Calculated properties

## rhombohedral hafnium zirconium titanium oxide (Hf2Zr2TiO10) [R3m]
DFT (r2SCAN) results
m_e*: 3.55 m_e

## triclinic iodine(III) chloride [P-1]
HSE06+D3 results
m_e*: 0.71 m_e

## rhombohedral Ge1 Na1 P1 [R3m]
DFT (PBEsol) results
m_e*: 0.27 m_e

## tetragonal yttrium orthotantalate [P-4m2]
DFT (r2SCAN) results
remark: doubtful
m_e*: 0.74 m_e

## CsRbMgFeH6 [P3m1]
N12-SX results
m_e*: 0.51 m_e

## rutile SnO2 [P42/mnm], +3% biaxial strain in the (100) plane, other dimensions held
DFT (r2SCAN) results
m_e*: 0.18 m_e
lab value: unstrained SnO2 (P42/mnm): electron mass 0.3 m_e (density-of-states)

## SnO [Cmce]
r2SCAN+D3(BJ) results
m_e*: 0.31 m_e

## trigonal potassium silver fluoride (K2AgF3) [P-3m1]
DFT (r2SCAN) results
m_e*: 0.70 m_e

## orthorhombic calcium bismuth gallium sulfide (Ca2BiGaS5) [Cmc2_1], pressure: 6 GPa
DFT (PBEsol) results
m_e*: 0.29 m_e

## HfZrMo4O16 [C2/m]
DFT (r2SCAN) results
remark: doubtful
m_e*: 0.98 m_e

## trigonal Ca1 N2 O8 Zr1 [P-3]
DFT (PBEsol) results
remark: doubtful: two programs disagree under PBEsol
m_e*: 4.18 m_e

## monoclinic calcium metaniobate [C2/m]
DFT (LDA) results
m_e*: 1.13 m_e